Within r²SCAN+rVV10 and r²SCAN, ordered W0.25Mo0.75S2 (space group P-6m2) is found to have a maximum e33 over all directions of 0.04 C/m², a max. longitudinal piezo coefficient d of 0.2 pC/N, a largest shear component of the piezoelectric strain tensor of 0.5 pC/N, a magnitude of the hydrostatic piezoelectric coefficient dh of 0.0 pC/N, a piezoelectric voltage constant g33 maximized over crystal orientation of 1.9 mV m/N and a maximum thickness-mode electromechanical coupling coefficient k_t² of 0.0 %.